Relaxed structures from a DFT study of an adlayer of Cp on Rh(100)

They can include metastable forms and reference structures, such as a clean host or a free molecule. Learned potentials proposed many of the starting structures, and made any amorphous part.

A slab (C15H15Rh125), relaxed in rev-vdW-DF2 with the first 75 atoms held:
155
Lattice="13.4753 0 0 0 13.4753 0 0 0 25" pbc="T T F"
Rh 0 0 6
Rh 2.695 0 6
Rh 5.39 0 6
Rh 8.085 0 6
Rh 10.78 0 6
Rh 0 2.695 6
Rh 2.695 2.695 6
Rh 5.39 2.695 6
Rh 8.085 2.695 6
Rh 10.78 2.695 6
Rh 0 5.39 6
Rh 2.695 5.39 6
Rh 5.39 5.39 6
Rh 8.085 5.39 6
Rh 10.78 5.39 6
Rh 0 8.085 6
Rh 2.695 8.085 6
Rh 5.39 8.085 6
Rh 8.085 8.085 6
Rh 10.78 8.085 6
Rh 0 10.78 6
Rh 2.695 10.78 6
Rh 5.39 10.78 6
Rh 8.085 10.78 6
Rh 10.78 10.78 6
Rh 1.348 1.348 7.906
Rh 4.043 1.348 7.906
Rh 6.738 1.348 7.906
Rh 9.433 1.348 7.906
Rh 12.128 1.348 7.906
Rh 1.348 4.043 7.906
Rh 4.043 4.043 7.906
Rh 6.738 4.043 7.906
Rh 9.433 4.043 7.906
Rh 12.128 4.043 7.906
Rh 1.348 6.738 7.906
Rh 4.043 6.738 7.906
Rh 6.738 6.738 7.906
Rh 9.433 6.738 7.906
Rh 12.128 6.738 7.906
Rh 1.348 9.433 7.906
Rh 4.043 9.433 7.906
Rh 6.738 9.433 7.906
Rh 9.433 9.433 7.906
Rh 12.128 9.433 7.906
Rh 1.348 12.128 7.906
Rh 4.043 12.128 7.906
Rh 6.738 12.128 7.906
Rh 9.433 12.128 7.906
Rh 12.128 12.128 7.906
Rh 0 0 9.811
Rh 2.695 0 9.811
Rh 5.39 0 9.811
Rh 8.085 0 9.811
Rh 10.78 0 9.811
Rh 0 2.695 9.811
Rh 2.695 2.695 9.811
Rh 5.39 2.695 9.811
Rh 8.085 2.695 9.811
Rh 10.78 2.695 9.811
Rh 0 5.39 9.811
Rh 2.695 5.39 9.811
Rh 5.39 5.39 9.811
Rh 8.085 5.39 9.811
Rh 10.78 5.39 9.811
Rh 0 8.085 9.811
Rh 2.695 8.085 9.811
Rh 5.39 8.085 9.811
Rh 8.085 8.085 9.811
Rh 10.78 8.085 9.811
Rh 0 10.78 9.811
Rh 2.695 10.78 9.811
Rh 5.39 10.78 9.811
Rh 8.085 10.78 9.811
Rh 10.78 10.78 9.811
Rh 1.342 1.345 11.739
Rh 4.042 1.349 11.727
Rh 6.74 1.347 11.729
Rh 9.436 1.349 11.742
Rh 1.348 4.043 11.723
Rh 4.048 4.045 11.729
Rh 6.743 4.04 11.743
Rh 9.441 4.032 11.716
Rh 12.126 4.037 11.739
Rh 1.35 6.744 11.729
Rh 4.052 6.747 11.716
Rh 9.434 6.736 11.734
Rh 12.129 6.737 11.727
Rh 1.345 9.438 11.743
Rh 6.721 9.416 11.741
Rh 9.427 9.431 11.715
Rh 12.127 9.435 11.729
Rh 1.337 12.137 11.716
Rh 4.041 12.129 11.734
Rh 6.736 12.122 11.715
Rh 9.433 12.128 11.716
Rh 12.13 12.131 11.743
Rh 12.127 1.347 11.762
Rh 6.737 6.735 11.753
Rh 4.04 9.432 11.753
Rh 5.409 0.003 13.55
Rh 0.031 2.726 13.547
Rh 5.374 2.674 13.546
Rh 8.111 8.102 13.548
Rh 10.783 8.104 13.55
Rh 13.454 8.068 13.546
Rh 5.407 10.806 13.548
Rh 10.75 13.446 13.547
Rh 2.7 -0.001 13.594
Rh 2.701 2.704 13.551
Rh 8.079 2.698 13.6
Rh 0.009 5.396 13.551
Rh 2.709 5.404 13.599
Rh 5.37 5.381 13.593
Rh 8.126 5.37 13.596
Rh 10.78 5.396 13.595
Rh 2.687 8.065 13.593
Rh 0.003 10.773 13.6
Rh 2.675 10.821 13.595
Rh 8.083 10.778 13.555
Rh 10.753 10.77 13.55
Rh 8.075 13.448 13.55
Rh 13.452 0.025 13.671
Rh 10.805 2.671 13.671
Rh 5.412 8.107 13.673
C 8.462 3.331 15.605
C 8.703 4.792 15.573
C 10.17 4.996 15.604
C 4.753 5.762 15.603
C 3.291 5.988 15.575
C 3.071 7.452 15.602
C 0.642 11.149 15.605
C 2.101 11.401 15.573
C 2.295 12.868 15.603
C 0.968 0.01 15.682
C 9.767 2.671 15.682
C 10.796 3.674 15.682
C 5.4 7.075 15.677
C 4.386 8.093 15.677
C 13.449 12.448 15.682
H 0.811 1.016 16.072
H 9.891 1.657 16.061
H 7.591 2.92 16.126
H 11.804 3.524 16.069
H 5.167 4.894 16.127
H 2.626 5.327 16.145
H 10.599 5.857 16.127
H 6.409 7.221 16.062
H 2.204 7.87 16.128
H 4.536 9.101 16.064
H 0.237 10.274 16.125
H 12.432 12.565 16.058
H 3.152 13.304 16.128
H 8.056 5.461 16.154
H 2.776 10.759 16.154

A slab (C15H15Rh125), relaxed in rev-vdW-DF2 with the first 75 atoms held:
155
Lattice="13.4753 0 0 0 13.4753 0 0 0 25" pbc="T T F"
Rh 0 0 6
Rh 2.695 0 6
Rh 5.39 0 6
Rh 8.085 0 6
Rh 10.78 0 6
Rh 0 2.695 6
Rh 2.695 2.695 6
Rh 5.39 2.695 6
Rh 8.085 2.695 6
Rh 10.78 2.695 6
Rh 0 5.39 6
Rh 2.695 5.39 6
Rh 5.39 5.39 6
Rh 8.085 5.39 6
Rh 10.78 5.39 6
Rh 0 8.085 6
Rh 2.695 8.085 6
Rh 5.39 8.085 6
Rh 8.085 8.085 6
Rh 10.78 8.085 6
Rh 0 10.78 6
Rh 2.695 10.78 6
Rh 5.39 10.78 6
Rh 8.085 10.78 6
Rh 10.78 10.78 6
Rh 1.348 1.348 7.906
Rh 4.043 1.348 7.906
Rh 6.738 1.348 7.906
Rh 9.433 1.348 7.906
Rh 12.128 1.348 7.906
Rh 1.348 4.043 7.906
Rh 4.043 4.043 7.906
Rh 6.738 4.043 7.906
Rh 9.433 4.043 7.906
Rh 12.128 4.043 7.906
Rh 1.348 6.738 7.906
Rh 4.043 6.738 7.906
Rh 6.738 6.738 7.906
Rh 9.433 6.738 7.906
Rh 12.128 6.738 7.906
Rh 1.348 9.433 7.906
Rh 4.043 9.433 7.906
Rh 6.738 9.433 7.906
Rh 9.433 9.433 7.906
Rh 12.128 9.433 7.906
Rh 1.348 12.128 7.906
Rh 4.043 12.128 7.906
Rh 6.738 12.128 7.906
Rh 9.433 12.128 7.906
Rh 12.128 12.128 7.906
Rh 0 0 9.811
Rh 2.695 0 9.811
Rh 5.39 0 9.811
Rh 8.085 0 9.811
Rh 10.78 0 9.811
Rh 0 2.695 9.811
Rh 2.695 2.695 9.811
Rh 5.39 2.695 9.811
Rh 8.085 2.695 9.811
Rh 10.78 2.695 9.811
Rh 0 5.39 9.811
Rh 2.695 5.39 9.811
Rh 5.39 5.39 9.811
Rh 8.085 5.39 9.811
Rh 10.78 5.39 9.811
Rh 0 8.085 9.811
Rh 2.695 8.085 9.811
Rh 5.39 8.085 9.811
Rh 8.085 8.085 9.811
Rh 10.78 8.085 9.811
Rh 0 10.78 9.811
Rh 2.695 10.78 9.811
Rh 5.39 10.78 9.811
Rh 8.085 10.78 9.811
Rh 10.78 10.78 9.811
Rh 4.036 1.35 11.738
Rh 9.431 1.349 11.728
Rh 12.127 1.346 11.743
Rh 6.723 1.363 11.739
Rh 1.347 4.036 11.734
Rh 4.043 4.034 11.716
Rh 6.732 4.044 11.742
Rh 9.429 4.049 11.714
Rh 12.126 4.042 11.717
Rh 1.349 6.734 11.731
Rh 4.046 6.732 11.743
Rh 12.125 6.737 11.718
Rh 9.419 6.758 11.738
Rh 1.349 9.431 11.728
Rh 4.045 9.426 11.729
Rh 6.747 9.425 11.717
Rh 12.129 9.434 11.734
Rh 1.343 12.128 11.736
Rh 4.041 12.127 11.722
Rh 6.742 12.131 11.73
Rh 9.436 12.132 11.742
Rh 12.135 12.137 11.716
Rh 1.332 1.332 11.751
Rh 6.738 6.739 11.752
Rh 9.432 9.436 11.753
Rh 8.067 0.023 13.547
Rh 8.111 2.696 13.549
Rh 13.453 2.722 13.547
Rh 8.112 5.371 13.547
Rh 2.675 8.098 13.549
Rh 10.806 8.068 13.549
Rh 2.717 13.445 13.547
Rh 5.388 13.463 13.547
Rh 2.68 2.695 13.598
Rh 10.771 2.722 13.55
Rh 2.706 5.371 13.6
Rh 5.377 5.374 13.596
Rh 10.779 5.393 13.555
Rh 13.457 5.395 13.552
Rh 0.004 8.064 13.55
Rh 5.381 8.108 13.594
Rh 2.705 10.774 13.55
Rh 5.404 10.77 13.6
Rh 8.065 10.792 13.591
Rh 10.819 10.802 13.595
Rh 13.473 10.772 13.596
Rh 10.772 13.473 13.599
Rh 0.023 0.022 13.671
Rh 5.406 2.671 13.666
Rh 8.109 8.068 13.673
C 3.059 3.317 15.604
C 3.285 4.779 15.575
C 4.749 4.998 15.604
C 5.764 8.731 15.602
C 5.992 10.193 15.575
C 7.456 10.412 15.602
C 12.859 11.168 15.604
C 11.394 11.383 15.572
C 11.163 12.846 15.604
C 12.473 0.021 15.681
C 4.371 2.67 15.676
C 5.39 3.683 15.68
C 7.077 8.083 15.677
C 8.096 9.096 15.677
C 0.019 12.486 15.682
H 12.605 1.034 16.062
H 4.51 1.657 16.053
H 2.191 2.9 16.127
H 6.399 3.539 16.067
H 2.621 5.444 16.143
H 5.165 5.855 16.142
H 7.223 7.074 16.061
H 4.894 8.322 16.128
H 9.104 8.946 16.063
H 13.282 10.304 16.127
H 5.33 10.859 16.144
H 7.874 11.279 16.126
H 1.03 12.629 16.066
H 10.296 13.263 16.127
H 10.741 10.719 16.154

A slab (C15H15Rh125), relaxed in rev-vdW-DF2 with the first 75 atoms held:
155
Lattice="13.4753 0 0 0 13.4753 0 0 0 25" pbc="T T F"
Rh 0 0 6
Rh 2.695 0 6
Rh 5.39 0 6
Rh 8.085 0 6
Rh 10.78 0 6
Rh 0 2.695 6
Rh 2.695 2.695 6
Rh 5.39 2.695 6
Rh 8.085 2.695 6
Rh 10.78 2.695 6
Rh 0 5.39 6
Rh 2.695 5.39 6
Rh 5.39 5.39 6
Rh 8.085 5.39 6
Rh 10.78 5.39 6
Rh 0 8.085 6
Rh 2.695 8.085 6
Rh 5.39 8.085 6
Rh 8.085 8.085 6
Rh 10.78 8.085 6
Rh 0 10.78 6
Rh 2.695 10.78 6
Rh 5.39 10.78 6
Rh 8.085 10.78 6
Rh 10.78 10.78 6
Rh 1.348 1.348 7.906
Rh 4.043 1.348 7.906
Rh 6.738 1.348 7.906
Rh 9.433 1.348 7.906
Rh 12.128 1.348 7.906
Rh 1.348 4.043 7.906
Rh 4.043 4.043 7.906
Rh 6.738 4.043 7.906
Rh 9.433 4.043 7.906
Rh 12.128 4.043 7.906
Rh 1.348 6.738 7.906
Rh 4.043 6.738 7.906
Rh 6.738 6.738 7.906
Rh 9.433 6.738 7.906
Rh 12.128 6.738 7.906
Rh 1.348 9.433 7.906
Rh 4.043 9.433 7.906
Rh 6.738 9.433 7.906
Rh 9.433 9.433 7.906
Rh 12.128 9.433 7.906
Rh 1.348 12.128 7.906
Rh 4.043 12.128 7.906
Rh 6.738 12.128 7.906
Rh 9.433 12.128 7.906
Rh 12.128 12.128 7.906
Rh 0 0 9.811
Rh 2.695 0 9.811
Rh 5.39 0 9.811
Rh 8.085 0 9.811
Rh 10.78 0 9.811
Rh 0 2.695 9.811
Rh 2.695 2.695 9.811
Rh 5.39 2.695 9.811
Rh 8.085 2.695 9.811
Rh 10.78 2.695 9.811
Rh 0 5.39 9.811
Rh 2.695 5.39 9.811
Rh 5.39 5.39 9.811
Rh 8.085 5.39 9.811
Rh 10.78 5.39 9.811
Rh 0 8.085 9.811
Rh 2.695 8.085 9.811
Rh 5.39 8.085 9.811
Rh 8.085 8.085 9.811
Rh 10.78 8.085 9.811
Rh 0 10.78 9.811
Rh 2.695 10.78 9.811
Rh 5.39 10.78 9.811
Rh 8.085 10.78 9.811
Rh 10.78 10.78 9.811
Rh 1.339 1.348 11.732
Rh 4.041 1.345 11.729
Rh 6.738 1.347 11.729
Rh 9.43 1.352 11.74
Rh 1.348 4.045 11.725
Rh 4.046 4.042 11.731
Rh 6.742 4.04 11.743
Rh 9.44 4.034 11.716
Rh 12.126 4.041 11.74
Rh 1.351 6.746 11.728
Rh 4.054 6.744 11.714
Rh 9.435 6.738 11.734
Rh 12.129 6.741 11.727
Rh 1.348 9.441 11.749
Rh 6.723 9.415 11.741
Rh 9.432 9.433 11.717
Rh 12.142 9.45 11.741
Rh 1.337 12.125 11.716
Rh 4.04 12.124 11.734
Rh 6.735 12.122 11.715
Rh 9.433 12.13 11.715
Rh 12.13 12.133 11.743
Rh 12.111 1.361 11.75
Rh 6.738 6.736 11.753
Rh 4.042 9.428 11.751
Rh 0.028 2.72 13.546
Rh 5.371 2.672 13.546
Rh 8.114 8.104 13.548
Rh 13.458 8.062 13.546
Rh 5.409 10.805 13.547
Rh 10.75 10.779 13.548
Rh 8.074 13.448 13.55
Rh 10.751 13.454 13.547
Rh -0.001 0.018 13.6
Rh 5.406 0.002 13.552
Rh 2.696 2.695 13.553
Rh 8.076 2.699 13.601
Rh 0.009 5.396 13.552
Rh 2.71 5.402 13.598
Rh 5.371 5.379 13.592
Rh 8.127 5.372 13.596
Rh 10.78 5.398 13.593
Rh 2.691 8.057 13.594
Rh 10.785 8.106 13.551
Rh 2.695 10.812 13.595
Rh 8.082 10.779 13.556
Rh 2.678 13.467 13.597
Rh 10.803 2.674 13.669
Rh 5.413 8.105 13.674
Rh 13.453 10.763 13.668
C 8.449 3.343 15.606
C 8.712 4.8 15.573
C 10.182 4.983 15.602
C 4.758 5.749 15.603
C 3.296 5.982 15.574
C 3.083 7.447 15.601
C 2.289 11.427 15.6
C 2.094 12.895 15.575
C 0.637 13.145 15.609
C 9.743 2.664 15.682
C 10.788 3.65 15.681
C 5.41 7.059 15.677
C 4.403 8.082 15.678
C 0.96 10.809 15.675
C 13.442 11.848 15.678
H 12.425 11.725 16.049
H 2.774 0.07 16.141
H 0.233 0.548 16.123
H 9.853 1.646 16.054
H 7.57 2.945 16.124
H 11.792 3.485 16.074
H 5.168 4.878 16.125
H 2.628 5.323 16.143
H 10.623 5.835 16.129
H 6.422 7.2 16.059
H 2.223 7.864 16.137
H 4.557 9.086 16.072
H 0.794 9.809 16.076
H 3.142 11.002 16.141
H 8.076 5.48 16.154

A slab (C15H15Rh125), relaxed in rev-vdW-DF2 with the first 75 atoms held:
155
Lattice="13.4753 0 0 0 13.4753 0 0 0 25" pbc="T T F"
Rh 0 0 6
Rh 2.695 0 6
Rh 5.39 0 6
Rh 8.085 0 6
Rh 10.78 0 6
Rh 0 2.695 6
Rh 2.695 2.695 6
Rh 5.39 2.695 6
Rh 8.085 2.695 6
Rh 10.78 2.695 6
Rh 0 5.39 6
Rh 2.695 5.39 6
Rh 5.39 5.39 6
Rh 8.085 5.39 6
Rh 10.78 5.39 6
Rh 0 8.085 6
Rh 2.695 8.085 6
Rh 5.39 8.085 6
Rh 8.085 8.085 6
Rh 10.78 8.085 6
Rh 0 10.78 6
Rh 2.695 10.78 6
Rh 5.39 10.78 6
Rh 8.085 10.78 6
Rh 10.78 10.78 6
Rh 1.348 1.348 7.906
Rh 4.043 1.348 7.906
Rh 6.738 1.348 7.906
Rh 9.433 1.348 7.906
Rh 12.128 1.348 7.906
Rh 1.348 4.043 7.906
Rh 4.043 4.043 7.906
Rh 6.738 4.043 7.906
Rh 9.433 4.043 7.906
Rh 12.128 4.043 7.906
Rh 1.348 6.738 7.906
Rh 4.043 6.738 7.906
Rh 6.738 6.738 7.906
Rh 9.433 6.738 7.906
Rh 12.128 6.738 7.906
Rh 1.348 9.433 7.906
Rh 4.043 9.433 7.906
Rh 6.738 9.433 7.906
Rh 9.433 9.433 7.906
Rh 12.128 9.433 7.906
Rh 1.348 12.128 7.906
Rh 4.043 12.128 7.906
Rh 6.738 12.128 7.906
Rh 9.433 12.128 7.906
Rh 12.128 12.128 7.906
Rh 0 0 9.811
Rh 2.695 0 9.811
Rh 5.39 0 9.811
Rh 8.085 0 9.811
Rh 10.78 0 9.811
Rh 0 2.695 9.811
Rh 2.695 2.695 9.811
Rh 5.39 2.695 9.811
Rh 8.085 2.695 9.811
Rh 10.78 2.695 9.811
Rh 0 5.39 9.811
Rh 2.695 5.39 9.811
Rh 5.39 5.39 9.811
Rh 8.085 5.39 9.811
Rh 10.78 5.39 9.811
Rh 0 8.085 9.811
Rh 2.695 8.085 9.811
Rh 5.39 8.085 9.811
Rh 8.085 8.085 9.811
Rh 10.78 8.085 9.811
Rh 0 10.78 9.811
Rh 2.695 10.78 9.811
Rh 5.39 10.78 9.811
Rh 8.085 10.78 9.811
Rh 10.78 10.78 9.811
Rh 4.038 1.35 11.742
Rh 9.429 1.349 11.727
Rh 12.129 1.345 11.74
Rh 6.721 1.362 11.741
Rh 1.347 4.034 11.732
Rh 4.045 4.032 11.716
Rh 6.73 4.044 11.749
Rh 9.425 4.046 11.729
Rh 12.125 4.043 11.724
Rh 1.35 6.736 11.729
Rh 4.047 6.735 11.734
Rh 9.426 6.749 11.714
Rh 12.13 6.742 11.731
Rh 1.349 9.433 11.729
Rh 4.048 9.43 11.715
Rh 6.755 9.418 11.741
Rh 12.131 9.438 11.742
Rh 1.344 12.125 11.74
Rh 4.041 12.128 11.715
Rh 6.738 12.127 11.718
Rh 9.432 12.131 11.734
Rh 12.136 12.136 11.716
Rh 1.334 1.33 11.75
Rh 6.742 6.736 11.751
Rh 9.434 9.433 11.752
Rh 8.109 2.678 13.546
Rh 13.451 2.723 13.547
Rh 0.023 8.067 13.546
Rh 5.365 8.104 13.547
Rh 2.722 10.769 13.55
Rh 8.066 10.808 13.548
Rh 2.716 13.446 13.547
Rh 5.392 13.446 13.548
Rh 8.064 0.005 13.551
Rh 10.772 -0.001 13.594
Rh 2.68 2.693 13.598
Rh 10.775 2.704 13.552
Rh 0 5.39 13.552
Rh 2.703 5.372 13.597
Rh 5.357 5.392 13.596
Rh 8.115 5.385 13.596
Rh 10.771 5.407 13.597
Rh 2.693 8.101 13.552
Rh 10.79 8.066 13.59
Rh 5.391 10.778 13.556
Rh 10.799 10.821 13.595
Rh 13.471 10.771 13.601
Rh 0.022 0.023 13.67
Rh 5.407 2.673 13.67
Rh 8.066 8.109 13.674
C 3.043 3.313 15.608
C 3.264 4.775 15.574
C 4.727 5 15.6
C 8.742 5.765 15.602
C 10.203 6.004 15.574
C 10.411 7.47 15.601
C 12.829 11.146 15.605
C 11.371 11.402 15.572
C 11.181 12.871 15.602
C 12.511 0.008 15.681
C 4.355 2.669 15.679
C 5.372 3.684 15.675
C 8.084 7.073 15.678
C 9.089 8.099 15.677
C 0.026 12.444 15.681
H 12.67 1.013 16.071
H 4.498 1.657 16.057
H 2.175 2.892 16.127
H 6.378 3.539 16.069
H 8.342 4.896 16.135
H 10.875 5.348 16.143
H 2.599 5.441 16.14
H 5.135 5.863 16.137
H 7.076 7.209 16.066
H 11.273 7.895 16.127
H 8.931 9.105 16.065
H 13.232 10.27 16.125
H 1.044 12.558 16.056
H 10.326 13.308 16.129
H 10.694 10.762 16.153

A slab (C20H20Rh125), relaxed in rev-vdW-DF2 with the first 75 atoms held:
165
Lattice="13.4753 0 0 0 13.4753 0 0 0 25" pbc="T T F"
Rh 0 0 6
Rh 2.695 0 6
Rh 5.39 0 6
Rh 8.085 0 6
Rh 10.78 0 6
Rh 0 2.695 6
Rh 2.695 2.695 6
Rh 5.39 2.695 6
Rh 8.085 2.695 6
Rh 10.78 2.695 6
Rh 0 5.39 6
Rh 2.695 5.39 6
Rh 5.39 5.39 6
Rh 8.085 5.39 6
Rh 10.78 5.39 6
Rh 0 8.085 6
Rh 2.695 8.085 6
Rh 5.39 8.085 6
Rh 8.085 8.085 6
Rh 10.78 8.085 6
Rh 0 10.78 6
Rh 2.695 10.78 6
Rh 5.39 10.78 6
Rh 8.085 10.78 6
Rh 10.78 10.78 6
Rh 1.348 1.348 7.906
Rh 4.043 1.348 7.906
Rh 6.738 1.348 7.906
Rh 9.433 1.348 7.906
Rh 12.128 1.348 7.906
Rh 1.348 4.043 7.906
Rh 4.043 4.043 7.906
Rh 6.738 4.043 7.906
Rh 9.433 4.043 7.906
Rh 12.128 4.043 7.906
Rh 1.348 6.738 7.906
Rh 4.043 6.738 7.906
Rh 6.738 6.738 7.906
Rh 9.433 6.738 7.906
Rh 12.128 6.738 7.906
Rh 1.348 9.433 7.906
Rh 4.043 9.433 7.906
Rh 6.738 9.433 7.906
Rh 9.433 9.433 7.906
Rh 12.128 9.433 7.906
Rh 1.348 12.128 7.906
Rh 4.043 12.128 7.906
Rh 6.738 12.128 7.906
Rh 9.433 12.128 7.906
Rh 12.128 12.128 7.906
Rh 0 0 9.811
Rh 2.695 0 9.811
Rh 5.39 0 9.811
Rh 8.085 0 9.811
Rh 10.78 0 9.811
Rh 0 2.695 9.811
Rh 2.695 2.695 9.811
Rh 5.39 2.695 9.811
Rh 8.085 2.695 9.811
Rh 10.78 2.695 9.811
Rh 0 5.39 9.811
Rh 2.695 5.39 9.811
Rh 5.39 5.39 9.811
Rh 8.085 5.39 9.811
Rh 10.78 5.39 9.811
Rh 0 8.085 9.811
Rh 2.695 8.085 9.811
Rh 5.39 8.085 9.811
Rh 8.085 8.085 9.811
Rh 10.78 8.085 9.811
Rh 0 10.78 9.811
Rh 2.695 10.78 9.811
Rh 5.39 10.78 9.811
Rh 8.085 10.78 9.811
Rh 10.78 10.78 9.811
Rh 1.349 1.349 11.731
Rh 6.733 1.343 11.731
Rh 9.438 1.338 11.713
Rh 12.123 1.342 11.742
Rh 4.033 1.362 11.733
Rh 1.354 4.039 11.708
Rh 4.042 4.041 11.735
Rh 6.737 4.042 11.738
Rh 9.429 4.04 11.744
Rh 1.351 6.741 11.744
Rh 4.043 6.739 11.738
Rh 6.738 6.739 11.735
Rh 9.426 6.741 11.708
Rh 12.132 6.741 11.75
Rh 1.342 9.443 11.713
Rh 4.047 9.438 11.731
Rh 6.747 9.418 11.733
Rh 9.431 9.431 11.731
Rh 12.133 9.438 11.742
Rh 1.344 12.127 11.733
Rh 4.046 12.133 11.723
Rh 6.734 12.123 11.723
Rh 9.436 12.128 11.733
Rh 12.128 12.128 11.748
Rh 12.124 4.04 11.75
Rh 0.02 0.005 13.54
Rh 5.4 2.696 13.548
Rh 5.381 8.084 13.548
Rh 5.409 10.783 13.548
Rh 8.078 10.783 13.543
Rh 10.76 10.775 13.54
Rh 2.703 13.473 13.544
Rh 5.372 13.473 13.548
Rh 0.011 2.704 13.587
Rh 8.095 2.655 13.598
Rh 10.755 2.68 13.592
Rh 0.033 5.357 13.594
Rh 2.693 5.381 13.593
Rh 5.39 5.39 13.55
Rh 8.087 5.399 13.594
Rh 10.748 5.424 13.594
Rh 0.025 8.101 13.592
Rh 2.685 8.126 13.598
Rh 10.768 8.077 13.587
Rh 2.709 10.783 13.586
Rh 8.072 13.472 13.586
Rh 2.718 2.675 13.668
Rh 8.063 8.106 13.667
Rh 13.452 10.807 13.673
Rh 10.804 13.449 13.673
C 8.446 0.565 15.602
C 8.656 2.03 15.569
C 10.119 2.266 15.597
C 0.391 3.29 15.598
C 0.609 4.757 15.568
C 2.073 4.983 15.602
C 8.712 5.792 15.603
C 10.176 6.026 15.568
C 10.385 7.494 15.598
C 0.66 8.516 15.597
C 2.123 8.749 15.569
C 2.336 10.214 15.602
C 10.772 0.955 15.683
C 1.709 2.652 15.683
C 2.719 3.671 15.685
C 8.059 7.099 15.685
C 9.062 8.124 15.682
C 0.009 9.828 15.682
C 1.019 10.848 15.682
C 9.764 13.409 15.682
H 7.579 0.139 16.119
H 11.782 0.82 16.073
H 1.853 1.64 16.059
H 13.01 2.877 16.141
H 10.523 3.128 16.14
H 3.732 3.536 16.065
H 8.3 4.93 16.136
H 2.491 5.842 16.136
H 7.044 7.228 16.061
H 0.255 7.655 16.14
H 11.238 7.913 16.142
H 8.912 9.135 16.061
H 12.475 9.964 16.073
H 3.203 10.639 16.118
H 0.873 11.862 16.053
H 9.911 12.395 16.054
H 7.984 2.675 16.15
H 10.841 5.383 16.16
H 13.423 5.404 16.16
H 2.794 8.104 16.15

A slab (C20H20Rh125), relaxed in rev-vdW-DF2 with the first 75 atoms held:
165
Lattice="13.4753 0 0 0 13.4753 0 0 0 25" pbc="T T F"
Rh 0 0 6
Rh 2.695 0 6
Rh 5.39 0 6
Rh 8.085 0 6
Rh 10.78 0 6
Rh 0 2.695 6
Rh 2.695 2.695 6
Rh 5.39 2.695 6
Rh 8.085 2.695 6
Rh 10.78 2.695 6
Rh 0 5.39 6
Rh 2.695 5.39 6
Rh 5.39 5.39 6
Rh 8.085 5.39 6
Rh 10.78 5.39 6
Rh 0 8.085 6
Rh 2.695 8.085 6
Rh 5.39 8.085 6
Rh 8.085 8.085 6
Rh 10.78 8.085 6
Rh 0 10.78 6
Rh 2.695 10.78 6
Rh 5.39 10.78 6
Rh 8.085 10.78 6
Rh 10.78 10.78 6
Rh 1.348 1.348 7.906
Rh 4.043 1.348 7.906
Rh 6.738 1.348 7.906
Rh 9.433 1.348 7.906
Rh 12.128 1.348 7.906
Rh 1.348 4.043 7.906
Rh 4.043 4.043 7.906
Rh 6.738 4.043 7.906
Rh 9.433 4.043 7.906
Rh 12.128 4.043 7.906
Rh 1.348 6.738 7.906
Rh 4.043 6.738 7.906
Rh 6.738 6.738 7.906
Rh 9.433 6.738 7.906
Rh 12.128 6.738 7.906
Rh 1.348 9.433 7.906
Rh 4.043 9.433 7.906
Rh 6.738 9.433 7.906
Rh 9.433 9.433 7.906
Rh 12.128 9.433 7.906
Rh 1.348 12.128 7.906
Rh 4.043 12.128 7.906
Rh 6.738 12.128 7.906
Rh 9.433 12.128 7.906
Rh 12.128 12.128 7.906
Rh 0 0 9.811
Rh 2.695 0 9.811
Rh 5.39 0 9.811
Rh 8.085 0 9.811
Rh 10.78 0 9.811
Rh 0 2.695 9.811
Rh 2.695 2.695 9.811
Rh 5.39 2.695 9.811
Rh 8.085 2.695 9.811
Rh 10.78 2.695 9.811
Rh 0 5.39 9.811
Rh 2.695 5.39 9.811
Rh 5.39 5.39 9.811
Rh 8.085 5.39 9.811
Rh 10.78 5.39 9.811
Rh 0 8.085 9.811
Rh 2.695 8.085 9.811
Rh 5.39 8.085 9.811
Rh 8.085 8.085 9.811
Rh 10.78 8.085 9.811
Rh 0 10.78 9.811
Rh 2.695 10.78 9.811
Rh 5.39 10.78 9.811
Rh 8.085 10.78 9.811
Rh 10.78 10.78 9.811
Rh 4.04 1.35 11.731
Rh 6.738 1.344 11.72
Rh 9.431 1.34 11.726
Rh 12.139 1.34 11.717
Rh 1.353 4.038 11.744
Rh 4.039 4.038 11.709
Rh 6.743 4.042 11.739
Rh 9.44 4.04 11.737
Rh 12.136 4.039 11.739
Rh 1.351 6.737 11.737
Rh 4.041 6.741 11.743
Rh 9.437 6.74 11.71
Rh 12.127 6.742 11.731
Rh 1.343 9.442 11.728
Rh 4.048 9.442 11.713
Rh 6.735 9.432 11.749
Rh 9.427 9.427 11.736
Rh 12.113 9.422 11.732
Rh 4.038 12.128 11.732
Rh 6.723 12.112 11.729
Rh 9.429 12.122 11.721
Rh 12.131 12.129 11.735
Rh 1.329 12.15 11.744
Rh 1.353 1.364 11.756
Rh 6.74 6.743 11.751
Rh 2.713 0.002 13.542
Rh 5.397 0.002 13.542
Rh 8.087 2.675 13.543
Rh 0.005 5.41 13.547
Rh 0.011 8.084 13.547
Rh 8.103 10.806 13.545
Rh 10.774 10.783 13.545
Rh 13.454 10.756 13.544
Rh 8.064 13.47 13.547
Rh 5.409 2.697 13.59
Rh 10.782 2.654 13.59
Rh 13.442 2.71 13.605
Rh 2.706 5.381 13.6
Rh 5.368 5.359 13.584
Rh 8.125 5.399 13.598
Rh 10.779 5.399 13.584
Rh 2.702 8.129 13.597
Rh 5.363 8.097 13.594
Rh 8.094 8.072 13.601
Rh 2.679 10.787 13.589
Rh 10.77 13.472 13.585
Rh 2.703 2.684 13.667
Rh 10.804 8.1 13.665
Rh 5.408 10.805 13.668
Rh 0.018 13.453 13.676
C 11.174 0.548 15.598
C 11.296 2.023 15.568
C 12.739 2.348 15.601
C 5.084 3.317 15.601
C 4.841 4.777 15.569
C 3.373 4.981 15.601
C 10.212 5.81 15.597
C 8.737 5.962 15.571
C 8.447 7.415 15.605
C 4.722 8.499 15.598
C 3.262 8.755 15.569
C 3.072 10.223 15.601
C 13.472 1.082 15.679
C 3.782 2.656 15.676
C 2.751 3.656 15.68
C 10.792 7.156 15.679
C 9.727 8.119 15.681
C 5.393 9.8 15.68
C 4.4 10.836 15.68
C 12.531 13.472 15.68
H 3.661 1.638 16.046
H 9.821 9.142 16.046
H 10.34 0.072 16.126
H 1.018 1.008 16.052
H 10.581 2.627 16.141
H 5.96 2.906 16.114
H 13.081 3.245 16.128
H 1.754 3.509 16.094
H 10.672 4.977 16.138
H 2.943 5.829 16.143
H 11.791 7.343 16.074
H 5.114 7.633 16.141
H 7.566 7.79 16.137
H 2.582 8.119 16.149
H 6.407 9.924 16.063
H 2.216 10.659 16.127
H 4.564 11.846 16.058
H 12.736 12.479 16.084
H 8.118 5.268 16.154
H 5.495 5.439 16.151
